DFT results

r²SCAN run on indium gallium phosphide (InGa2P3) (P-4m2, tetragonal), neutral Ga vacancy defect (Vac_{Ga}) (site 1 of 2), 24-atom cell finished: mean outward relaxation of the nearest neighbours around the defect = -0.023 angstrom, greatest distance moved by any host atom = 0.093 angstrom
r²SCAN run on francium lithium tungsten oxide (FrLiWO4) (I-4, tetragonal), neutral Li-on-W antisite defect (Li_{W}), 28-atom cell (remark: doubtful: the cell's symmetry or starting geometry may have kept it from a lower structure) finished: mean outward relaxation of the nearest neighbours around the defect = -0.254 angstrom, greatest distance moved by any host atom = 0.931 angstrom
r²SCAN run on Ta5W2VC8 (Cm), neutral C vacancy (next to 6 Ta), 48-atom cell finished: mean outward relaxation of the nearest neighbours around the defect = 0.060 angstrom, greatest distance moved by any host atom = 0.107 angstrom
r²SCAN run on Al8NP7 (P-4m2), neutral P-on-N antisite, 64-atom cell finished: mean outward relaxation of the nearest neighbours around the defect = 0.357 angstrom, greatest distance moved by any host atom = 0.357 angstrom
r²SCAN run on Nb-Rh-Co compound NbRhCo4 (F-43m, cubic), neutral Nb-on-Co antisite defect (Nb_{Co}), 24-atom cell finished: mean outward relaxation of the nearest neighbours around the defect = 0.063 angstrom, greatest distance moved by any host atom = 0.105 angstrom
r²SCAN run on Mg-Ag-Zn compound MgAg5Zn (P4/mmm, tetragonal), neutral Ag-on-Mg antisite defect (Ag_{Mg}), 28-atom cell finished: mean outward relaxation of the nearest neighbours around the defect = 0.001 angstrom, greatest distance moved by any host atom = 0.003 angstrom
HSE06 run on cesium manganese fluoride (CsMnF4) (P4/n, tetragonal), neutral F vacancy defect (Vac_{F}) (3-fold site), 24-atom cell finished: mean outward relaxation of the nearest neighbours around the defect = 0.117 angstrom, greatest distance moved by any host atom = 2.572 angstrom
r²SCAN run on Mg-Pd-Bi compound Mg4PdBi (C2/c, monoclinic), neutral Bi-on-Mg antisite defect (Bi_{Mg}) (4-fold site), 24-atom cell (remark: doubtful: the result may have an error that comes from the set-up or the analysis) finished: mean outward relaxation of the nearest neighbours around the defect = -0.012 angstrom
r²SCAN run on lanthanum copper oxide (LaCuO3) (P21/c, monoclinic), neutral O vacancy defect (Vac_{O}) (site 3 of 3), 40-atom cell finished: mean outward relaxation of the nearest neighbours around the defect = 0.217 angstrom, greatest distance moved by any host atom = 0.942 angstrom
r²SCAN run on Na3Ba3PBi2 (P31m), neutral Ba vacancy, 27-atom cell finished: mean outward relaxation of the nearest neighbours around the defect = -0.073 angstrom, greatest distance moved by any host atom = 0.421 angstrom
r²SCAN run on SnSi3C2Ge2 (Pm, monoclinic), neutral Sn-on-Si antisite defect (Sn_{Si}) (site 5 of 6), 32-atom cell finished: mean outward relaxation of the nearest neighbours around the defect = 0.198 angstrom, greatest distance moved by any host atom = 0.209 angstrom
r²SCAN run on Ag3CuIn8 (P422), neutral In vacancy, 24-atom cell finished: mean outward relaxation of the nearest neighbours around the defect = -0.039 angstrom, greatest distance moved by any host atom = 0.271 angstrom
r²SCAN run on cobalt copper sulfide (Co3Cu3S8) (R-3m, rhombohedral), neutral Cu-on-Co antisite defect (Cu_{Co}), 28-atom cell finished: mean outward relaxation of the nearest neighbours around the defect = 0.082 angstrom, greatest distance moved by any host atom = 0.104 angstrom
r²SCAN run on ordered CdS0.2Te0.8 (Cm, monoclinic), neutral Te vacancy defect (Vac_{Te}) (site 4 of 4), 30-atom cell finished: mean outward relaxation of the nearest neighbours around the defect = -0.437 angstrom, greatest distance moved by any host atom = 0.917 angstrom
r²SCAN run on W-Fe-Zn compound WFe4Zn (F-43m, cubic), neutral Fe-on-Zn antisite defect (Fe_{Zn}), 24-atom cell finished: mean outward relaxation of the nearest neighbours around the defect = 0.001 angstrom, greatest distance moved by any host atom = 0.021 angstrom
r²SCAN run on tantalum tungsten molybdenum nitride (Ta2WMoN4) (P3m1, trigonal), neutral Ta vacancy defect (Vac_{Ta}) (site 2 of 2), 32-atom cell finished: mean outward relaxation of the nearest neighbours around the defect = 0.015 angstrom, greatest distance moved by any host atom = 0.110 angstrom
r²SCAN run on Mg3MnO4 (Cmmm), neutral Mg vacancy (site 2 of 2), 32-atom cell finished: mean outward relaxation of the nearest neighbours around the defect = 0.116 angstrom, greatest distance moved by any host atom = 0.217 angstrom
r²SCAN run on C14 Be2W (P63/mmc, hexagonal), neutral Be-on-W antisite defect (Be_{W}), 36-atom cell finished: mean outward relaxation of the nearest neighbours around the defect = 0.012 angstrom, greatest distance moved by any host atom = 0.044 angstrom
r²SCAN run on Zr-Ti-Fe compound ZrTi2Fe3 (P4/mmm, tetragonal), neutral Ti vacancy defect (Vac_{Ti}), 54-atom cell finished: mean outward relaxation of the nearest neighbours around the defect = 0.070 angstrom, greatest distance moved by any host atom = 0.141 angstrom
r²SCAN+D3(BJ) run on MoVS3Se (Pmm2, orthorhombic), neutral Se-on-S antisite defect (Se_{S}) (site 3 of 3), 24-atom cell finished: mean outward relaxation of the nearest neighbours around the defect = 0.035 angstrom, greatest distance moved by any host atom = 0.036 angstrom
r²SCAN run on Ga7As6Sb (I-4m2, tetragonal), neutral As vacancy defect (Vac_{As}) (site 3 of 3), 28-atom cell finished: mean outward relaxation of the nearest neighbours around the defect = -0.161 angstrom, greatest distance moved by any host atom = 1.004 angstrom
r²SCAN run on Zr2PtPdAl2 (P-6m2), neutral Al-on-Zr antisite, 36-atom cell finished: mean outward relaxation of the nearest neighbours around the defect = -0.056 angstrom, greatest distance moved by any host atom = 0.185 angstrom
r²SCAN run on Sr-Pt-Al compound SrPtAl2 (R-3m, rhombohedral), neutral Pt-on-Al antisite defect (Pt_{Al}), 32-atom cell finished: mean outward relaxation of the nearest neighbours around the defect = 0.026 angstrom, greatest distance moved by any host atom = 0.432 angstrom
r²SCAN run on ordered Mg0.5Zn0.5Rh (P4/mmm, tetragonal), neutral Rh-on-Mg antisite defect (Rh_{Mg}), 32-atom cell finished: mean outward relaxation of the nearest neighbours around the defect = -0.029 angstrom, greatest distance moved by any host atom = 0.029 angstrom